crystal	symmetry	case	functional	remark	²⁹Si isotropic hyperfine coupling constant [MHz]	axial component b of the ²⁹Si hyperfine tensor (A∥ = a + 2b) [MHz]
3C-SiC	F-43m	Cr on Si's site, 3C polytype, charge +1, spin 1/2, about D2d symmetry, nucleus: Si with 4 C at 1.88 to 1.90 Å, 3.1 Å from the atom with the most spin, mean of 8 alike	r²SCAN on HSE06 geometries	the isotropic part lacks core polarization	-28.4	-1.88